DFT results

Task: estimate the HSE06@PBE result for the V$_{O}$[0] defect in spinel Rh$_{2}$MgO$_{4}$ [Fd$\bar{3}$m] (cell size N$_{atoms}$ = 28).
Answer: calculated largest gap near E$_{F}$ 2.387 eV and calculated E$_{LUMO}$ − E$_{HOMO}$ 2.387 eV

Task: estimate the DFT-r2SCAN result for the Cl$_{B}$ defect (next to 4 Hf and 2 Ta) in tetragonal TaHfB$_{2}$ [P4/mmm] (substitution level 1/16) (remark: doubtful).
Answer: substitution energy E$_{sub}$ -1.03 eV

Q: What does DFT-PBEsol give for a (11$\bar{2}$0) slab of CuPt-ordered AlGaAs$_{2}$ [R3m] (t$_{film}$ = 8.0 Å)?
A: The ⟨d$_{NN}$⟩ is 2.445 Å, the slab thickness between the outermost nuclei is 6.556 Å and the minimum interatomic distance is 2.430 Å.

Task: estimate the rev-vdW-DF2 result for cubic Zr$_{4}$C$_{3}$N [Pm$\bar{3}$m].
Answer: formation energy referenced to the Fm$\bar{3}$m phases of ZrN and ZrC -37.96 meV/atom

Q: What does optB86b-vdW give for a two-dimensional structure of monoclinic Zr$_{2}$HfS$_{6}$ [C2/m] (2-layer-thick film)?
A: The VBM depth below vacuum is 6.48 eV.

Q: What does DFT (LDA) give for P substituting for Se in TaSe2 [P63/mmc] (1 in 16) (remark: doubtful: it includes the strain energy of another functional's geometry)?
A: The substitution energy E$_{sub}$ is 1.29 eV.

Task: estimate the DFT-PBEsol result for a (010) slab of monoclinic InCsSe$_{3}$ [P2$_{1}$/c] (t$_{film}$ = 11.8 Å).
Answer: E$_{surf}$ 0.12 J/m2

Task: estimate the PW91 result for a (11$\bar{2}$0) slab of hexagonal ZrHf [P$\bar{6}$m2] (t$_{film}$ = 6.3 Å).
Answer: E$_{vac}$ − E$_{F}$ 3.14 eV

Task: estimate the HSE06@PBE result for the (11-20) surface of MgCdZn2O4 [P3m1] (6.7 Å film).
Answer: calculated E$_{g}$^dir 2.822 eV

Task: estimate the DFT-PBE result for the Ge$_{C}$[0] defect (site 1 of 5) in triclinic Si$_{6}$C$_{5}$Ge [P1] (vs. pure elements, 24 atoms/cell).
Answer: formation enthalpy 2.74 eV

Task: estimate the revPBE result for the S$_{Br}$ defect in tetragonal LiBr (lithium bromide) [I4/mmm] (1-in-16 doping, with +2% equibiaxial strain parallel to (001)).
Answer: total spin magnetic moment of the cell 1 μB and largest on-site spin moment 0.690 μB

Q: What does DFT-PBEsol give for a (001) slab of rock-salt manganese(II) oxide [Fm$\bar{3}$m] (t$_{film}$ = 4.3 Å) (remark: not the ground state)?
A: The magnetic moment per atom is 2.38 Bohr magnetons per atom.

Q: What does PET-OMat-S (machine-learned potential) give for the (11-20) surface of RuCo3Ni2 [P3m1] (7.6 Å film)?
A: The E$_{surf}$ is 2.47 J/m2.

Task: estimate the DFT-r2SCAN result for the N$_{C}$ defect in hexagonal NbVC$_{2}$ [P$\bar{6}$m2] (substitution level 1/18) (remark: doubtful).
Answer: total spin magnetic moment of the cell 10.35 μB

Task: estimate the DFT-HSE06 result for the Pb$_{Bi}$ defect (site 2 of 2) in a sheet of InBi$_{2}$SbS$_{2}$Te$_{4}$ (substitution level 1/4).
Answer: calculated E$_{LUMO}$ − E$_{HOMO}$ 0.000 eV

Q: What does DFT-r2SCAN give for tetragonal In$_{3}$Mg [I4/mmm]?
A: The calculated bandgap is 0.00 eV.

Q: What does PW91 give for a neutral Sc-on-Ga antisite in Sc2GaAlO6 [R3] (40-atom cell)?
A: The calculated largest gap near E$_{F}$ is 4.346 eV and the calculated E$_{LUMO}$ − E$_{HOMO}$ is 4.346 eV.

Q: What does DFT-PBE give for a (100) slab of tetragonal In$_{2}$Ba$_{4}$S$_{5}$Te$_{2}$ [P4/mbm] (t$_{film}$ = 4.2 Å)?
A: The E$_{vac}$ − E$_{CBM}$ is 2.92 eV.

Q: What does PBE+D3(BJ) give for a (010) slab of monoclinic Ga$_{2}$GeSiO$_{7}$ [Cm] (t$_{film}$ = 4.1 Å)?
A: The E$_{surf}$ is 1.85 J/m2.

Task: estimate the MACE-MPA-0 (machine-learned potential) result for the N$_{i}$[0] defect in NaCl-type indium monotelluride (tellurium-rich, 32 atoms/cell).
Answer: formation enthalpy 2.02 eV

Task: estimate the DFT-PBE result for the Pd$_{Au}$ defect in tetragonal AuSrSi$_{3}$ [I4mm] (substitution level 1/5).
Answer: DOS near E$_{F}$ (about ±0.4 eV) 0.310 states/eV per atom

Task: estimate the PBE+D3(BJ) result for the V$_{Se}$[0] defect (site 4 of 4) in triclinic MoW$_{3}$S$_{4}$Se$_{4}$ [P1] (cell size N$_{atoms}$ = 24).
Answer: calculated largest gap near E$_{F}$ 0.384 eV and calculated E$_{LUMO}$ − E$_{HOMO}$ 0.384 eV

Task: estimate the PBE0@PBE result for the (110) surface of zinc-blende InP [F-43m] (14.5 Å film).
Answer: calculated E$_{g}$^dir 2.315 eV
Experiment gives bulk InP (cubic (-43m), F-43m) a band gap of 1.35 eV.

Task: estimate the DFT-r2SCAN result for a (11$\bar{2}$0) slab of trigonal CdMgS$_{2}$ [P3m1] (t$_{film}$ = 6.1 Å).
Answer: calculated bandgap 3.05 eV